{"formula": "Ag2 La1 Si2", "sg": "I4/mmm", "xc": "r2SCAN meta-GGA", "(ρλ)_max (worst transport axis) [×10⁻¹⁶ Ω m²]": 21.5}
{"formula": "Au1 Ni1 Rh2 Sc4", "sg": "R-3m", "xc": "r2SCAN meta-GGA", "K0 [GPa]": 130}